Calculated properties

compound & system & functional & remark & result \\
\hline
bimolecular gas-phase exchange TaBr$_{5}$ + AlH$_{3}$ → TaHBr$_{4}$ + AlH$_{2}$Br & - & PBE0-D3(BJ)//ωB97X-D3(BJ) & not checked against measurements & reaction enthalpy at 298 K -47.5 kJ/mol \\
gas-phase reaction cyclo[C(CH3)(SiH3)CHCHCHCH] → MeCp + SiH3 & - & PBE0-D3(BJ) & - & reaction enthalpy at 298 K 262.5 kJ/mol; reaction entropy at 298 K and 1 bar 182 J/(mol K) \\
protolysis reaction WCl₆(g) + (CH₃)₂NNH₂(g) → W(CH₃N(CH₃)NH)Cl₅(g) + HCl(g) & - & PBE0-D3(BJ)//ωB97X-D3(BJ) & the same calculation in ωB97M-V missed its lab check on transition metals' reaction enthalpies & reaction enthalpy at 298 K -57.6 kJ/mol \\
gas-phase reaction Hhfac → CF3CCC(CF3)O + H2O & Hhfac: hexafluoroacetylacetone (enol), hfac: hexafluoroacetylacetonate & ωB97M-V//PBE0-D3(BJ) in PySCF & not checked against measurements & reaction enthalpy at 298 K 208.0 kJ/mol \\
gas-phase reaction La(NiPr2)3 → La(NHiPr)(NiPr2)2 + propene & - & PBE0-D3(BJ) & not checked against measurements & reaction enthalpy at 298 K 87.6 kJ/mol; reaction entropy at 298 K and 1 bar 196 J/(mol K) \\
the gas-phase reaction MoCl5 → MoCl4 + Cl & - & CCSD(T)//PBE0-D3(BJ) & - & reaction enthalpy at 298 K 174.6 kJ/mol \\
reaction AlF$_{3}$(g) + SiHCl$_{3}$(g) → Al(SiCl$_{3}$)F$_{2}$(g) + HF(g) & - & r²SCAN-D4//ωB97X-D3(BJ) & not checked against measurements & reaction enthalpy at 298 K 173.7 kJ/mol \\
the gas-phase reaction Y(OMe)3 → YH(OMe)2 + HCHO & - & ωB97M-V//PBE0-D3(BJ) & not checked against measurements & reaction enthalpy at 298 K 261.8 kJ/mol; Gibbs energy of reaction at 298 K and 1 bar 217 kJ/mol; Gibbs energy of reaction at 500 K and 1 bar 185 kJ/mol; Gibbs energy of reaction at 700 K and 1 bar 153 kJ/mol \\
gas-phase ligand exchange NbH3Cp2 + Al(CH3)3 → NbH2(CH3)Cp2 + AlH(CH3)2 & - & r²SCAN-D4//ωB97X-D3(BJ) & not checked against measurements & reaction enthalpy at 298 K 76.1 kJ/mol \\
gas-phase reaction SeH(SiH3) → Se + SiH4 & - & ωB97M-V//PBE0-D3(BJ) & not checked against measurements & reaction enthalpy at 298 K 241.7 kJ/mol; Gibbs energy of reaction at 298 K and 1 bar 213 kJ/mol; Gibbs energy of reaction at 500 K and 1 bar 194 kJ/mol; Gibbs energy of reaction at 700 K and 1 bar 176 kJ/mol \\
the gas-phase reaction CH3C(CH2)NCCH2 → CH3CCH2 + CH2CN & - & ωB97M-V//PBE0-D3(BJ) & not checked against measurements & reaction enthalpy at 298 K 279.7 kJ/mol \\
the gas-phase reaction Nb(OtBu)5 → Nb(OH)(OtBu)4 + Me2C=CH2 & - & ωB97M(2)//PBE0-D3(BJ) & not checked against measurements & reaction enthalpy at 298 K 62.7 kJ/mol \\
the gas-phase addition MoOF4 + H2 → MoH(OH)F4 & - & r²SCAN-D4//ωB97X-D3(BJ) & not checked against measurements & reaction enthalpy at 298 K 127.4 kJ/mol \\
gas-phase reaction Al(dmap)I2 → Al(CH3N(CH2)CH3)I2 + CH3CHO & dmap: 1-dimethylamino-2-propoxide & RPBE//PBE0-D3(BJ) & not checked against measurements & reaction enthalpy at 298 K 186.1 kJ/mol \\
the gas-phase reaction InMe2(NHtBu) → InMe2(NH2) + Me2C=CH2 & - & PBE0-D3(BJ) & not checked against measurements & reaction enthalpy at 298 K 67.5 kJ/mol; reaction entropy at 298 K and 1 bar 191 J/(mol K) \\
gas-phase reaction Al(N(CH3)2)2Br → Al(N(CH3)2)Br + N(CH3)2 & - & PBE0-D3(BJ) & not checked against measurements & reaction enthalpy at 298 K 354.4 kJ/mol; reaction entropy at 298 K and 1 bar 193 J/(mol K) \\